Simulation summary

Calculations on ordered BeSe0.5S0.5 in P6_3mc with derived from a search for surface states (r2SCAN) yield a share of the crystal's semilocal gap that the face keeps of 89 %.
Calculations on CuAlSi2P4 in I-4 with derived from a search for surface states (r2SCAN+rVV10) (remark: may differ on a face or cut of like energy) yield a share of the crystal's semilocal gap that the face keeps of 23 %.
With derived from a search for surface states (r2SCAN+rVV10), we obtain for MgBeTe2 in I-42d (remark: may differ on a face or cut of like energy) a share of the crystal's semilocal gap that the face keeps of 100 %.
With derived from a search for surface states (r2SCAN), we obtain for CaMg2P2 in P-3m1 a share of the crystal's semilocal gap that the face keeps of 100 %.